Q: What does transition-state theory on rev-vdW-DF2//r²SCAN+rVV10 give for the reaction [C3H4F3S]* + MoCl5 → Cl* + [C3H4F3S]MoCl4 at a full inhibitor layer of CF3C2H4SH (bound by CF3C2H4SH → C3H4SF3* + ½ H2; 5.6 per nm²), less one molecule per cell, on clean (100)-oriented TiN surface (10 Pa gas pressure, 1.78 nm² cell) (remark: not checked against measurements; from a constrained structure, not a true saddle; in the adsorbed product the ligand only bridges to the surface; other bonds change too; the top may be a constrained point on the way into the layer; with estimated vibrations)?
A: The log10 kr (reverse reaction, kr in s⁻¹) at 400 °C is -2.2.

Q: What does transition-state theory on optB88-vdW//r²SCAN+rVV10 give for the reaction HfCp(OMe)3 → Hf(OMe)3* + C5H5* (HfCp(OMe)3 = (cyclopentadienyl)trimethoxohafnium) on bare Cu(111) surface (10 Pa gas pressure, 0.88 nm² cell) (remark: r2SCAN+rVV10 missed its lab check on sticking probabilities; crowded by its periodic images)?
A: The log10 kr (reverse reaction, kr in s⁻¹) at 250 °C is -0.4.

Q: What does transition-state theory on r²SCAN+rVV10 give for the reaction HfCl4 → HfCl3* + Cl* at a full inhibitor layer of benzotriazole (bound by benzotriazole + OH* → C6H4N3* + H2O; 4.2 per nm²), less one molecule per cell, on OH-terminated amorphous HfO2 (6.7 OH nm⁻²) (10 Pa gas pressure, 1.19 nm² cell) (remark: not checked against measurements; from a constrained structure, not a true saddle; one patch of a glass that a learned potential made; other bonds change too; the top may be a constrained point on the way into the layer; with estimated vibrations)?
A: The log10 kr (reverse reaction, kr in s⁻¹) at 250 °C is 2.4.

Task: estimate the transition-state theory on optB88-vdW//r²SCAN+rVV10 result for the reaction Si-H* + MoOCl4 → Si-MoOCl3* + HCl on Si(110), with one H on each top Si atom (1.25 nm² cell, gas at 10 Pa) (remark: r2SCAN+rVV10 missed its lab check on sticking probabilities; a lower path may exist; a spin crossing wasn't calculated; its electronic state is in doubt).
Answer: log10 kr (reverse reaction, kr in s⁻¹) at 250 °C 9.5 and log10 of the reaction probability per impingement at T = 250 °C -9.8

Task: estimate the transition-state theory on optB88-vdW//r²SCAN+rVV10 result for the reaction HfCl4 → HfCl4 (which only trades Cl with the surface, and is left with no bond to it) on β-Si3N4(0001) with 6.0 Cl and 6.0 NH per nm² (1.50 nm² cell, gas at 10 Pa) (remark: r2SCAN+rVV10 missed its lab check on sticking probabilities; a product has no bond to the surface, and might desorb).
Answer: log10 kr (reverse reaction, kr in s⁻¹) at 250 °C -3.1

Q: What does transition-state theory on rev-vdW-DF2//r²SCAN+rVV10 give for the reaction C2H3O2* → C2H3O* + O* at a full inhibitor layer of acetic acid (bound by AcOH → C2H3O2* + ½ H2; 7.4 per nm²) on bare W(110) surface (1.48 nm² supercell) (remark: r2SCAN+rVV10 missed its lab check on layers' densities and losses; the products may lie far above their lowest places; with estimated vibrations)?
A: The log10 kr (reverse reaction, kr in s⁻¹) at 250 °C is 11.2.

Q: What does transition-state theory on optB88-vdW//r²SCAN+rVV10 give for the reaction Mo(PhEt)2 → Mo(PhEt)* + PhEt (Mo(PhEt)2 = bis(ethylbenzene)molybdenum) on 4H-SiC(0001) with 1 ML of H (one atop each surface Si) (10 Pa gas pressure, 0.98 nm² cell) (remark: r2SCAN+rVV10 missed its lab check on sticking probabilities; a lower path may exist; on the hexagonally stacked one of this polytype's two terraces)?
A: The log10 kr (reverse reaction, kr in s⁻¹) at 250 °C is 9.3.

Q: What does transition-state theory on optB88-vdW//r²SCAN+rVV10 give for the reaction C12H28NSi* → CH2* + C11H26NSi* at a full inhibitor layer of (dimethylamino)dimethyl(octyl)silane (bound by SiMe2(nOct)(NMe2) → SiC12H28N* + ½ H2; 1.9 per nm²) on bare Ru(0001) (1.57 nm² cell) (remark: r2SCAN+rVV10 missed its lab check on layers' densities and losses; some of the layer's molecules broke further as it was packed; the products may lie far above their lowest places; the reference surface relaxed to a lower form; with estimated vibrations)?
A: The log10 kr (reverse reaction, kr in s⁻¹) at 250 °C is 10.4.

Q: What does transition-state theory on r²SCAN+rVV10 give for the reaction MoCl5 → MoCl4* + Cl* at a full inhibitor layer of pinacolborane (bound by HBpin → BC6H12O2* + ½ H2; 2.6 per nm²) on bare Mo(110) surface (10 Pa gas pressure, 1.54 nm² cell) (remark: not checked against measurements; each molecule is taken to wait as the bound ion; from a constrained structure, not a true saddle; other bonds change too; the top may be a constrained point on the way into the layer; with estimated vibrations)?
A: The log10 kr (reverse reaction, kr in s⁻¹) at 400 °C is -12.8.

Q: What does transition-state theory on r²SCAN+rVV10 give for the reaction MoCl5 → MoCl4* + Cl* at a full inhibitor layer of aniline (bound by aniline + OH* → C6H6N* + H2O; 3.3 per nm²), less one molecule per cell, on hydroxylated hexagonal La2O3(0001), with 10.0 OH per nm² (1.20 nm² cell, gas at 10 Pa) (remark: not checked against measurements; a product has no bond to the surface, and might desorb; a surface atom is drawn up, over an unknown barrier; from a constrained structure, not a true saddle; other bonds change too; the slab has a lower form; the surface has many forms, and lower ones may exist; with estimated vibrations)?
A: The log10 kr (reverse reaction, kr in s⁻¹) at 400 °C is 6.8.

Task: estimate the transition-state theory on r²SCAN+rVV10 result for the reaction [C6H5O3P]H* + MoO2Cl2 → [C6H5O3P]MoO2Cl* + HCl at a full inhibitor layer of phenylphosphonic acid (bound by PhPO3H2 + OH* → PC6H6O3* + H2O; 3.4 per nm²), less one molecule per cell, on amorphous SiO2 with 4.1 OH per nm² (1.45 nm² cell, gas at 10 Pa) (remark: not checked against measurements; a chelated product may be lower; one patch of a glass that a learned potential made; the slab has a lower form; with estimated vibrations).
Answer: log10 kr (reverse reaction, kr in s⁻¹) at 400 °C 11.6

Task: estimate the transition-state theory on r²SCAN+rVV10 result for the reaction MoCl5 → MoCl4* + Cl* at a full inhibitor layer of butanal (bound by butanal → C4H7O* + ½ H2; 5.4 per nm²) on bare Pt(111) (1.67 nm² cell, gas at 10 Pa) (remark: not checked against measurements; a product has no bond to the surface, and might desorb; the inhibitors move aside, over an unknown barrier; the reference layer relaxed to a lower form; with estimated vibrations).
Answer: log10 kr (reverse reaction, kr in s⁻¹) at 400 °C 5.6